DFT results

monoclinic IBr (P21/c) was studied in rVV10, where its shortest I nearest-neighbour distance equals 2.622 angstrom and its longest I–neighbour distance in the first coordination sphere equals 3.025 angstrom.